Simulation summary

Task: estimate the PBEsol on HSE06 geometries result for a Zn-for-Sn substitution (Zn(Sn)) in rutile SnO2 in P42/mnm (charge +1, spin 3/2, about Cs symmetry, nucleus: Sn with 6 O at 2.06 to 2.09 Å, 4.24 Å from the atom with the most spin, mean of 2 alike) (remark: a lower, rearranged state exists; not a gapped ground state in this method; the isotropic part lacks core polarization).
Answer: isotropic component of the tin-119 hyperfine tensor 13.2 MHz and anisotropic ¹¹⁹Sn hyperfine coupling constant b (A∥ = a + 2b) -0.47 MHz